Calculated properties

Crystal	Symmetry	System	Method	Density of states within about 0.4 eV of the Fermi level [states/eV per atom]
WRu$_{2}$Ni	P4/mmm	-	BEEF-vdW	0.735
scandium monoselenide	P6$_{3}$/mmc	-	DFT (r2SCAN)	0.632
Ba$_{2}$YbBiO$_{6}$	R-3	H$_\text{i}^{×}$ center, 30-atom cell	DFT (PBEsol)	1.654
ordered Ta$_{0.875}$Nb$_{0.125}$C	P2/m	-	SG4	0.317
Ti$_{6}$Ir$_{7}$Al$_{16}$	Fm-3m	Ni$_\text{Al}$ center (13-fold site), 1 in 16	DFT (PBEsol)	0.612
lanthanum diiodide	Cm	v$_\text{I}^{×}$ center (site 1 of 2), 36-atom cell	HISS	0.746
MgCu$_{2}$In	P6$_{3}$/mmc	-	DFT (PBEsol)	0.283
Pd$_{2}$Ni$_{2}$AgIn$_{5}$	P3m1	v$_\text{In}^{×}$ center (site 5 of 5), 30-atom cell	DFT (PBEsol)	0.510
SrAg$_{6}$Sn$_{2}$	P4/mmm	Pd$_\text{Ag}$ center (14-fold site), 1 in 24	DFT (r2SCAN)	0.290
Pd$_{2}$AuIn	P4/mmm	Cd$_\text{Au}$ center, 1 in 8	DFT (r2SCAN)	0.228
CaY2Ag6	P6/mmm	-	OFR2	0.593
LaPd$_{9}$In$_{2}$	P4/mmm	La$_\text{In}^{×}$ center, 24-atom cell	SG4	0.556
TiAuIn2	P4/mmm	Cd substituting for In, 1 in 16	hybrid DFT (HSE06)	0.466
ScZr2InN	P4/mmm	neutral Sc vacancy, 30-atom cell	hybrid DFT (HSE06)	0.461
Ba$_{3}$Zn$_{4}$Ga$_{2}$	C2/m	-	r2SCAN+D3(BJ)+SOC	0.795
Pt$_{2}$B	P6$_{3}$/mmc	Ir$_\text{Pt}$ center, 1 in 16	BLYP	0.504